Computed values

Q: What does DFT-PBE give for cubic yttrium titanium oxide (YTiO3) [Pm-3m, cubic] (remark: doubtful: it includes the strain energy of another functional's geometry)?
A: The formation energy from the elements is -2.96 eV/atom.

Q: What does PBE+D3(BJ) give for WNbS4 [P-3m1]?
A: The calculated electronic band gap is 0.00 eV.

Q: What does DFT-PBE give for Cu2InGaO4 [P-3m1]?
A: The electron band mass is 0.45 m_0.

Q: What does SevenNet-l3i5 (machine-learned potential) give for beta-NiZn [Pm-3m, cubic]?
A: The total energy with respect to the P4/mmm structure is 5.19 meV per atom.